Relaxed structures from a DFT study of an O vacancy near the interface of amorphous Al2O3 on ZnO(11-20)

They can include metastable forms and reference structures, such as a clean host or a free molecule. Learned potentials proposed many of the starting structures, and made any amorphous part.

A periodic cell (Al50O138Zn64, charge +2), relaxed in HSE06:
252
Lattice="11.2082 0 0 0 10.4233 0 0 0 24.4161" pbc="T T T"
Zn 7.478 2.746 0.174
O 3.946 7.173 0.487
Zn 9.548 10.211 0.548
O 9.71 1.733 0.569
Zn 3.821 5.167 0.562
O 7.552 10.029 0.557
Zn 1.853 2.619 0.749
O 1.864 4.623 0.723
O 7.548 4.611 0.74
Zn 1.995 7.923 0.697
Zn 7.639 7.868 0.669
O 3.774 2.094 0.817
O 9.473 7.273 0.821
O 2.004 9.809 0.845
Zn 3.742 0.086 0.868
Zn 9.321 5.224 0.873
Zn 6.707 0.168 2.221
O 6.695 2.109 2.197
Zn 10.355 2.547 2.22
Zn 6.613 5.222 2.246
Zn 4.815 7.849 2.189
Zn 1.023 0.003 2.347
O 4.713 4.686 2.272
O 6.68 7.235 2.321
O 4.868 9.826 2.318
O 10.365 9.777 2.343
O 1.043 1.989 2.377
Zn 4.853 2.714 2.353
O 10.4 4.545 2.36
Zn 1.041 5.224 2.421
O 1.138 7.179 2.398
Zn 10.527 7.827 2.354
Zn 7.85 8.008 3.575
Zn 7.641 2.623 3.797
Zn 3.891 0.041 3.902
O 3.893 2.011 3.934
O 9.494 2.016 3.929
O 7.59 4.643 3.92
Zn 3.855 5.247 3.928
O 3.919 7.239 3.885
O 7.613 9.871 3.897
Zn 9.526 0.055 3.959
Zn 2.003 2.608 3.971
O 2.012 4.59 3.998
Zn 9.483 5.191 3.978
O 9.502 7.191 3.997
Zn 1.997 7.862 3.974
O 2.035 9.826 3.997
Zn 6.721 0.058 5.548
O 6.718 2.067 5.53
Zn 4.429 7.983 5.548
Zn 1.103 0.009 5.613
O 1.102 1.986 5.61
Zn 4.783 2.573 5.567
Zn 10.445 2.613 5.557
O 4.795 4.606 5.557
O 10.424 4.596 5.593
Zn 6.689 4.717 5.568
Zn 1.092 5.208 5.625
O 1.123 7.198 5.623
Zn 10.461 7.831 5.605
O 4.851 9.838 5.557
O 10.431 9.804 5.58
Zn 3.894 0.021 7.225
Zn 9.562 0.002 7.24
O 3.914 1.984 7.199
O 9.55 1.966 7.199
Zn 7.69 2.546 7.216
Zn 2.028 2.594 7.246
O 2.031 4.576 7.229
O 7.653 4.572 7.185
Zn 3.889 5.185 7.225
O 3.939 7.181 7.186
O 9.543 7.164 7.226
O 2.048 9.767 7.209
O 7.648 9.795 7.156
Zn 9.542 5.167 7.255
Zn 2.012 7.793 7.286
Zn 7.883 7.971 7.649
O 6.752 1.943 8.81
Zn 4.881 2.586 8.823
O 4.845 4.566 8.814
Zn 6.71 5.162 8.82
Zn 4.855 7.801 8.85
O 10.45 9.725 8.845
O 4.861 9.764 8.773
O 1.155 1.942 8.878
Zn 10.487 2.536 8.861
O 10.455 4.517 8.853
Zn 1.122 5.12 8.906
O 1.16 7.111 8.897
O 6.73 7.149 8.896
Zn 10.53 7.754 8.891
Zn 1.109 10.388 8.859
Zn 6.712 10.405 8.861
O 3.995 1.934 10.417
Zn 7.739 2.516 10.436
O 7.668 4.494 10.351
O 3.968 7.112 10.437
O 9.549 7.071 10.427
O 2.048 9.703 10.409
O 7.695 9.666 10.363
Zn 3.893 10.377 10.407
O 9.591 1.822 10.454
Zn 2.12 2.529 10.535
O 2.053 4.52 10.505
Zn 3.916 5.131 10.48
Zn 9.543 5.073 10.54
Zn 2.102 7.743 10.523
Zn 7.688 7.711 10.605
Zn 9.571 10.252 10.587
O 4.927 9.711 11.922
O 6.802 1.816 12.062
Zn 10.642 2.346 12.056
Zn 4.894 2.481 12.114
O 10.535 4.325 12.088
O 4.901 4.502 12.105
Zn 6.801 5.06 12.058
Zn 10.464 7.592 12.119
Zn 4.867 7.728 12.108
Zn 6.806 10.214 12.12
O 1.313 1.762 12.165
O 1.22 7.132 12.248
O 10.533 9.572 12.207
Zn 1.204 10.221 12.184
Zn 1.161 5.065 12.258
O 6.726 7.047 12.27
O 8.03 4.095 13.128
O 9.213 6.468 13.184
O 8.098 9.216 13.158
O 2.68 9.37 13.208
O 9.309 1.505 13.424
O 3.736 1.575 13.387
O 2.473 4.137 13.393
O 3.746 6.754 13.411
Al 7.771 2.424 13.458
Al 4.155 10.296 13.522
Al 3.995 5.002 13.621
Al 7.873 7.534 13.614
Al 2.287 7.729 13.603
Al 9.67 4.794 13.662
Al 2.193 2.366 13.809
Al 9.589 9.912 13.919
O 0.565 2.853 14.366
O 0.207 5.529 14.359
O 5.572 9.962 14.426
O 11.097 0.235 14.609
O 6.785 1.986 14.833
O 9.918 8.294 14.833
Al 10.393 1.922 14.857
O 4.919 4.192 14.862
O 9.516 3.678 15.086
O 1.355 8.107 15.097
Al 11.146 7.051 15.175
Al 1.273 4.324 15.306
O 7.51 7.298 15.343
Al 6.791 0.256 15.39
O 8.55 10.365 15.506
O 2.426 0.37 15.688
O 2.739 5.528 15.692
Al 0.992 9.848 15.716
O 2.52 2.966 15.759
Al 6.152 3.208 15.963
Al 3.777 4.138 16.261
O 6.864 4.841 16.255
O 4.967 7.697 16.32
Al 8.961 7.764 16.29
Al 6.288 6.504 16.438
O 10.13 1.797 16.612
O 10.293 6.626 16.648
Al 3.163 1.494 16.85
Al 9.967 3.551 16.792
O 4.643 2.681 16.949
O 0.362 4.34 16.885
Al 3.437 6.731 16.971
O 6.329 0.06 17.065
Al 9.444 0.163 17.082
O 11.091 9.723 17.203
O 7.273 2.736 17.358
O 4.548 5.367 17.457
Al 5.016 9.11 17.609
O 1.723 6.803 17.71
O 8.709 8.783 17.68
O 3.927 0.053 17.828
Al 7.425 4.564 17.911
Al 0.184 5.893 17.98
O 7.207 6.573 17.995
O 9.191 4.42 18.146
Al 7.022 1.247 18.219
O 2.142 1.594 18.414
O 3.859 7.892 18.39
O 8.67 0.723 18.616
O 2.765 4.151 18.843
Al 7.579 8.08 18.862
Al 11.097 9.036 18.855
Al 4.495 4.467 19.009
Al 1.316 3.043 19.082
O 10.695 7.311 19.112
Al 2.343 7.654 19.125
O 6.13 9.085 19.129
Al 2.823 0.135 19.168
O 6.255 4.169 19.222
O 1.623 9.247 19.297
O 10.858 2.388 19.354
O 0.386 4.752 19.413
Al 9.964 3.945 19.734
O 6.282 1.467 19.904
Al 9.677 1.262 20.066
O 10.381 9.95 20.196
O 8.642 2.774 20.314
Al 5.713 10.251 20.414
Al 6.963 3.122 20.486
O 2.177 6.645 20.469
O 8.148 7.716 20.488
Al 2.308 4.806 20.63
Al 9.8 6.952 20.606
O 3.909 10.307 20.632
O 4.176 4.714 20.753
O 1.764 3.038 20.851
O 9.454 5.233 20.885
O 6.864 4.358 21.791
O 11.014 7.592 21.758
O 6.627 9.644 21.806
Al 10.869 9.947 21.949
O 1.371 0.168 22.028
O 10.135 1.186 21.97
Al 5.27 5.069 22.06
O 5.441 6.829 22.111
Al 1.593 7.082 22.112
Al 7.082 7.772 22.064
Al 1.635 1.972 22.178
O 1.837 5.269 22.339
Al 3.126 10.114 22.295
Al 8.617 4.939 22.455
O 2.913 8.273 22.52
O 3.284 1.574 22.707
O 8.43 6.772 22.799
O 8.778 3.322 23.126
Al 10.117 2.283 23.354
Al 4.559 7.919 23.353
O 10.172 9.206 23.423
O 0.672 2.793 23.475
O 4.633 4.166 23.479
Al 10.232 7.341 23.511
O 4.501 9.81 23.539
O 6.109 1.566 23.627
Al 4.54 2.393 23.634
O 10.303 5.322 23.563
Al 6.348 10.153 23.561
Al 0.844 5.062 23.729
O 6.355 8.248 23.761
O 0.874 6.973 23.893

A periodic cell (Al50O138Zn64, charge +1, net moment 1 μB), relaxed in HSE06:
252
Lattice="11.2082 0 0 0 10.4233 0 0 0 24.4161" pbc="T T T"
Zn 7.514 2.721 0.218
O 3.944 7.173 0.499
O 9.681 1.746 0.574
Zn 3.828 5.166 0.583
O 7.554 10.042 0.577
Zn 9.551 10.215 0.566
O 1.862 4.634 0.736
O 7.554 4.603 0.74
Zn 1.987 7.925 0.742
O 3.775 2.095 0.826
Zn 1.852 2.628 0.766
O 9.47 7.287 0.824
Zn 7.633 7.917 0.759
O 2.001 9.818 0.834
Zn 3.743 0.085 0.894
Zn 9.315 5.246 0.893
O 6.708 2.1 2.215
Zn 10.345 2.541 2.241
Zn 4.818 7.837 2.221
Zn 6.718 0.151 2.268
O 4.718 4.669 2.277
Zn 6.62 5.217 2.253
O 4.868 9.82 2.327
O 10.373 9.786 2.342
O 1.038 1.989 2.383
Zn 4.864 2.696 2.374
O 10.399 4.544 2.364
Zn 1.034 5.237 2.444
O 1.124 7.193 2.427
O 6.679 7.226 2.351
Zn 10.487 7.832 2.399
Zn 1.028 10.422 2.356
Zn 7.616 2.645 3.848
Zn 7.682 7.879 3.85
Zn 3.902 0.01 3.941
O 3.903 1.994 3.95
O 9.474 1.997 3.931
O 7.579 4.648 3.938
Zn 3.86 5.244 3.935
O 3.931 7.229 3.905
O 7.608 9.82 3.903
Zn 9.494 0.023 3.958
Zn 2.017 2.593 3.978
O 2.017 4.578 3.999
Zn 9.474 5.185 3.988
O 9.476 7.18 4.005
Zn 2.038 7.857 4.009
O 2.032 9.825 3.994
Zn 6.715 0.024 5.545
O 6.716 2.006 5.525
Zn 4.764 7.842 5.547
O 1.097 1.974 5.608
Zn 4.83 2.601 5.566
Zn 10.435 2.587 5.554
O 4.815 4.61 5.557
O 10.429 4.571 5.59
Zn 6.682 5.095 5.565
Zn 1.091 5.195 5.626
O 1.111 7.181 5.621
Zn 10.452 7.815 5.6
O 4.857 9.782 5.558
O 10.425 9.791 5.579
Zn 1.093 10.42 5.609
O 7.643 9.756 7.147
O 9.527 1.948 7.194
O 3.922 1.963 7.18
Zn 2.042 2.577 7.233
Zn 7.665 2.571 7.165
O 2.036 4.56 7.229
O 7.638 4.579 7.154
Zn 3.893 5.183 7.216
Zn 9.531 5.159 7.239
O 9.513 7.149 7.208
O 3.945 7.17 7.169
O 2.044 9.765 7.206
Zn 3.906 10.408 7.189
Zn 9.53 10.395 7.235
Zn 2.044 7.789 7.25
Zn 7.716 7.834 7.342
O 6.757 1.927 8.786
Zn 10.479 2.524 8.833
Zn 4.885 2.563 8.799
O 4.841 4.547 8.813
O 10.454 4.508 8.841
Zn 6.706 5.157 8.795
Zn 4.857 7.789 8.821
Zn 10.489 7.753 8.842
O 10.451 9.728 8.844
O 4.861 9.757 8.771
Zn 1.108 10.379 8.843
Zn 6.729 10.374 8.821
O 1.152 1.938 8.87
Zn 1.116 5.13 8.886
O 1.143 7.12 8.87
O 6.731 7.143 8.854
O 7.666 4.489 10.336
O 9.59 1.827 10.448
O 3.991 1.935 10.408
Zn 7.731 2.507 10.401
O 3.961 7.115 10.425
O 9.556 7.069 10.419
O 2.047 9.707 10.406
O 7.693 9.677 10.365
Zn 3.898 10.374 10.389
Zn 2.116 2.533 10.51
O 2.045 4.527 10.497
Zn 3.913 5.132 10.46
Zn 9.542 5.072 10.516
Zn 2.09 7.744 10.487
Zn 7.693 7.715 10.516
Zn 9.572 10.254 10.568
O 4.926 9.72 11.925
Zn 10.636 2.356 12.038
Zn 6.803 5.07 12.031
O 6.799 1.826 12.051
Zn 4.89 2.486 12.095
O 10.529 4.335 12.083
O 4.899 4.51 12.097
Zn 10.463 7.601 12.098
Zn 4.871 7.732 12.082
Zn 6.81 10.219 12.092
O 1.31 1.775 12.156
Zn 1.158 5.077 12.242
O 1.221 7.143 12.239
O 6.733 7.058 12.241
O 10.526 9.583 12.207
Zn 1.202 10.229 12.166
O 8.021 4.11 13.128
O 9.217 6.486 13.19
O 8.084 9.236 13.173
O 2.673 9.389 13.211
O 9.306 1.519 13.422
O 3.733 1.588 13.383
Al 7.765 2.435 13.444
O 2.47 4.154 13.393
O 3.749 6.767 13.405
Al 4.154 10.307 13.515
Al 3.998 5.013 13.61
Al 7.864 7.544 13.592
Al 2.287 7.742 13.59
Al 9.665 4.806 13.652
Al 2.186 2.381 13.785
Al 9.588 9.925 13.913
O 0.567 2.862 14.363
O 0.208 5.538 14.352
O 5.55 9.972 14.449
O 11.093 0.248 14.611
O 6.787 1.993 14.827
O 9.927 8.314 14.833
Al 10.391 1.935 14.852
O 4.918 4.204 14.858
O 9.517 3.693 15.081
O 1.356 8.113 15.091
Al 11.144 7.059 15.164
Al 1.276 4.335 15.299
O 7.515 7.308 15.332
Al 6.788 0.263 15.388
O 8.55 10.375 15.512
O 2.418 0.371 15.708
O 2.741 5.539 15.695
Al 0.986 9.852 15.712
O 2.515 2.977 15.765
Al 6.15 3.212 15.958
Al 3.777 4.144 16.257
O 6.86 4.847 16.256
O 4.973 7.699 16.328
Al 8.966 7.786 16.279
Al 6.301 6.516 16.432
O 10.13 1.812 16.609
O 10.294 6.644 16.644
Al 9.97 3.568 16.784
Al 3.159 1.502 16.854
O 4.643 2.682 16.938
O 0.36 4.36 16.874
Al 3.44 6.735 16.975
O 6.333 0.066 17.068
Al 9.447 0.178 17.082
O 11.087 9.73 17.205
O 7.267 2.74 17.357
O 4.539 5.365 17.466
Al 5.019 9.118 17.614
O 1.725 6.809 17.716
O 8.704 8.787 17.68
O 3.93 0.061 17.836
Al 7.42 4.566 17.913
Al 0.182 5.903 17.979
O 7.203 6.575 17.998
O 9.187 4.424 18.143
Al 7.023 1.252 18.224
O 2.149 1.604 18.43
O 3.861 7.897 18.395
O 8.674 0.731 18.617
O 2.768 4.157 18.871
Al 7.58 8.081 18.865
Al 11.097 9.039 18.857
Al 4.496 4.481 19.024
Al 1.319 3.051 19.105
O 10.692 7.315 19.119
Al 2.344 7.658 19.132
O 6.133 9.091 19.134
Al 2.828 0.14 19.177
O 6.253 4.169 19.228
O 1.625 9.251 19.297
O 10.862 2.391 19.363
O 0.381 4.754 19.404
Al 9.964 3.95 19.733
O 6.287 1.469 19.911
Al 9.68 1.266 20.074
O 10.384 9.955 20.197
O 8.642 2.779 20.309
Al 5.719 10.252 20.426
Al 6.966 3.127 20.497
O 2.176 6.65 20.478
O 8.148 7.724 20.491
Al 9.799 6.959 20.622
O 3.915 10.308 20.639
Al 2.319 4.813 20.655
O 4.184 4.73 20.769
O 1.761 3.049 20.874
O 9.463 5.236 20.888
O 6.871 4.367 21.794
O 11.022 7.612 21.763
O 6.631 9.646 21.82
O 1.379 0.167 22.027
O 10.137 1.187 21.97
Al 10.874 9.948 21.953
Al 5.28 5.075 22.081
O 5.451 6.834 22.132
Al 1.599 7.098 22.125
Al 7.092 7.777 22.089
Al 1.644 1.97 22.195
Al 3.136 10.115 22.31
O 1.838 5.283 22.356
Al 8.634 4.943 22.468
O 2.928 8.277 22.522
O 3.297 1.574 22.71
O 8.455 6.779 22.786
O 8.786 3.321 23.117
Al 10.12 2.282 23.36
Al 4.57 7.923 23.378
O 10.168 9.221 23.427
O 0.676 2.765 23.492
O 4.633 4.166 23.487
Al 10.225 7.357 23.526
O 6.119 1.568 23.634
O 10.308 5.329 23.576
O 4.51 9.81 23.554
Al 6.354 10.156 23.581
Al 4.55 2.393 23.651
Al 0.848 5.1 23.754
O 6.376 8.248 23.784
O 0.875 6.995 23.902

A periodic cell (Al50O138Zn64), relaxed in HSE06:
252
Lattice="11.2082 0 0 0 10.4233 0 0 0 24.4161" pbc="T T T"
Zn 7.529 2.709 0.263
O 3.945 7.173 0.517
O 9.673 1.749 0.583
Zn 3.836 5.165 0.61
O 7.556 10.052 0.596
Zn 9.553 10.213 0.585
O 1.861 4.641 0.749
O 7.556 4.603 0.748
O 3.777 2.092 0.836
Zn 1.854 2.633 0.786
O 9.468 7.296 0.829
Zn 1.984 7.924 0.782
Zn 7.624 7.943 0.842
O 1.999 9.821 0.826
Zn 3.742 0.081 0.922
Zn 9.311 5.261 0.917
O 6.72 2.087 2.224
Zn 6.73 0.13 2.314
Zn 10.342 2.533 2.264
O 4.726 4.656 2.286
Zn 6.634 5.218 2.282
Zn 4.831 7.824 2.266
O 4.87 9.812 2.334
O 10.378 9.785 2.344
O 1.038 1.984 2.391
Zn 4.875 2.684 2.394
O 10.398 4.54 2.373
O 1.115 7.198 2.45
O 6.69 7.222 2.4
Zn 10.454 7.827 2.442
Zn 1.032 10.412 2.366
Zn 1.032 5.241 2.471
O 9.46 1.973 3.932
Zn 7.606 2.666 3.879
O 3.952 7.225 3.942
O 7.603 9.757 3.913
O 3.913 1.974 3.961
Zn 2.033 2.579 3.987
O 2.032 4.566 4.003
O 7.563 4.646 3.972
Zn 3.881 5.245 3.959
Zn 9.454 5.184 4.002
O 9.44 7.172 4.011
Zn 2.074 7.843 4.038
O 2.037 9.816 3.992
Zn 3.918 10.401 3.976
Zn 9.462 10.409 3.963
Zn 7.539 7.764 4.1
O 6.714 1.965 5.518
Zn 6.714 10.422 5.542
O 1.094 1.962 5.606
Zn 4.862 2.628 5.566
Zn 10.426 2.564 5.551
O 10.433 4.548 5.587
O 4.86 4.613 5.557
Zn 1.09 5.181 5.625
Zn 6.689 5.408 5.562
O 1.098 7.165 5.62
Zn 5.031 7.737 5.553
Zn 10.434 7.793 5.596
O 4.869 9.723 5.56
O 10.427 9.775 5.575
Zn 1.087 10.404 5.603
Zn 7.558 7.711 7.043
Zn 7.652 2.59 7.13
O 7.622 4.575 7.111
O 3.956 7.164 7.141
O 7.639 9.698 7.13
O 3.93 1.94 7.163
O 9.511 1.922 7.186
Zn 2.057 2.562 7.219
O 2.049 4.546 7.224
Zn 3.911 5.183 7.191
Zn 9.507 5.159 7.218
O 9.463 7.143 7.188
Zn 2.073 7.777 7.221
O 2.047 9.757 7.199
Zn 3.92 10.374 7.158
Zn 9.498 10.355 7.223
O 6.759 1.904 8.764
Zn 4.892 2.545 8.774
Zn 10.472 2.512 8.801
O 4.843 4.531 8.807
O 10.452 4.498 8.821
Zn 6.711 5.157 8.751
O 1.128 7.122 8.846
O 6.737 7.139 8.79
Zn 10.451 7.742 8.787
Zn 4.866 7.772 8.784
O 4.861 9.747 8.769
O 10.452 9.722 8.838
Zn 6.744 10.335 8.772
Zn 1.106 10.367 8.821
O 1.148 1.93 8.858
Zn 1.112 5.133 8.86
O 7.663 4.484 10.314
O 9.588 1.827 10.437
O 3.987 1.932 10.397
Zn 7.724 2.498 10.366
Zn 3.913 5.131 10.433
O 3.958 7.115 10.409
O 9.56 7.062 10.406
Zn 7.697 7.709 10.417
O 2.046 9.708 10.401
O 7.695 9.675 10.354
Zn 3.902 10.368 10.369
Zn 2.114 2.535 10.482
O 2.04 4.531 10.487
Zn 9.541 5.067 10.485
Zn 2.083 7.741 10.45
Zn 9.573 10.252 10.544
O 4.925 9.725 11.926
O 6.796 1.828 12.038
Zn 10.628 2.362 12.015
Zn 6.806 5.076 11.998
O 1.305 1.784 12.142
Zn 4.886 2.487 12.072
O 10.524 4.341 12.073
O 4.897 4.512 12.087
Zn 10.459 7.606 12.071
Zn 4.874 7.73 12.054
Zn 1.199 10.232 12.145
Zn 6.816 10.216 12.056
Zn 1.156 5.085 12.222
O 6.736 7.063 12.216
O 1.219 7.151 12.228
O 10.519 9.59 12.205
O 8.013 4.119 13.122
O 9.222 6.499 13.194
O 8.069 9.251 13.183
O 2.665 9.402 13.212
O 9.302 1.527 13.418
O 3.727 1.597 13.376
Al 7.759 2.44 13.428
O 2.466 4.165 13.392
O 3.75 6.774 13.397
Al 4.152 10.314 13.506
Al 9.66 4.814 13.639
Al 4.002 5.019 13.595
Al 7.855 7.55 13.569
Al 2.286 7.75 13.576
Al 2.177 2.391 13.753
Al 9.585 9.934 13.903
O 0.209 5.541 14.344
O 0.569 2.867 14.359
O 5.524 9.981 14.472
O 11.087 0.257 14.611
Al 10.389 1.944 14.844
O 6.788 1.997 14.819
O 9.933 8.331 14.83
O 4.915 4.211 14.853
O 9.516 3.703 15.073
Al 11.139 7.063 15.148
O 1.353 8.114 15.083
Al 1.279 4.342 15.292
O 7.518 7.314 15.322
Al 6.783 0.266 15.385
O 8.546 10.38 15.516
O 2.408 0.368 15.731
O 2.741 5.547 15.698
Al 0.978 9.851 15.708
O 2.508 2.986 15.777
Al 6.147 3.213 15.95
Al 3.777 4.148 16.253
O 6.855 4.849 16.256
O 4.977 7.698 16.336
Al 8.968 7.805 16.267
Al 6.311 6.524 16.426
O 10.127 1.824 16.604
O 10.294 6.658 16.637
Al 9.969 3.581 16.775
Al 3.153 1.507 16.859
O 4.643 2.681 16.928
O 0.354 4.376 16.863
Al 3.44 6.736 16.979
O 6.334 0.07 17.071
Al 9.446 0.189 17.081
O 11.081 9.734 17.208
O 7.261 2.741 17.355
O 4.53 5.361 17.475
Al 5.02 9.124 17.619
O 1.724 6.813 17.723
O 8.696 8.788 17.679
O 3.933 0.067 17.846
Al 7.413 4.564 17.913
Al 0.178 5.911 17.975
O 7.196 6.573 18.001
O 9.181 4.425 18.14
Al 7.023 1.254 18.228
O 2.155 1.612 18.447
O 3.86 7.899 18.399
O 8.676 0.736 18.618
O 2.769 4.162 18.898
Al 7.58 8.078 18.869
Al 11.095 9.04 18.86
Al 4.495 4.491 19.039
Al 1.321 3.057 19.125
O 10.686 7.317 19.125
Al 2.344 7.658 19.14
O 6.134 9.093 19.139
Al 2.831 0.142 19.188
O 6.251 4.166 19.232
O 1.625 9.253 19.298
O 10.865 2.392 19.372
O 0.374 4.753 19.393
Al 9.962 3.952 19.731
O 6.291 1.467 19.918
Al 9.683 1.268 20.082
O 10.385 9.957 20.198
O 8.641 2.78 20.305
Al 5.724 10.249 20.439
Al 6.968 3.13 20.509
O 2.176 6.651 20.487
O 8.147 7.727 20.494
Al 9.797 6.962 20.639
O 3.919 10.306 20.647
Al 2.332 4.817 20.681
O 4.194 4.741 20.785
O 1.758 3.057 20.894
O 9.47 5.234 20.893
O 6.876 4.371 21.799
O 11.028 7.624 21.768
O 6.634 9.644 21.833
O 1.385 0.165 22.028
O 10.139 1.188 21.971
Al 10.877 9.947 21.958
Al 5.289 5.077 22.103
Al 1.603 7.108 22.139
Al 7.099 7.78 22.114
Al 1.65 1.967 22.211
O 5.46 6.835 22.154
Al 3.144 10.113 22.327
O 1.838 5.292 22.372
Al 8.652 4.943 22.484
O 2.939 8.277 22.528
O 3.306 1.573 22.714
O 8.475 6.783 22.775
O 8.791 3.317 23.117
Al 10.122 2.278 23.371
Al 4.58 7.924 23.406
O 10.164 9.23 23.43
O 0.679 2.746 23.506
O 4.632 4.164 23.497
Al 10.222 7.37 23.543
O 6.126 1.568 23.64
O 10.311 5.332 23.588
O 4.518 9.809 23.568
Al 6.361 10.156 23.605
Al 4.557 2.389 23.667
Al 0.851 5.123 23.776
O 6.394 8.246 23.808
O 0.876 7.01 23.911
